Computed values

WMoS2Se2 [P-6m2] was studied in PBE+D3(BJ), where its E_form equals -0.8 eV atom⁻¹. Within PBE+rVV10L, Zn2BiBr [R3m] is found to have an E_form of -0.1 eV atom⁻¹. Within LAK, ZrNbCN [R3m] is found to have an E_form of -1.1 eV atom⁻¹. La4AgNiO8 [Cmmm] was studied in PBE+U, where its E_form equals -2.8 eV atom⁻¹.